Crystal  System  Theory  Remark  Shortest bond from adsorbate In to surface N [Å]  Largest change in In-C bond length on adsorption [Å]
InMe3 adsorbed on amorphous Si3N4 with 4.3 F and 4.3 NH per nm²  molecular adsorption, coverage 0.86 nm⁻²  r2SCAN+rVV10  one small patch, and a learned potential made the glass; the surface is metastable, as it has a lower form  2.62  0.042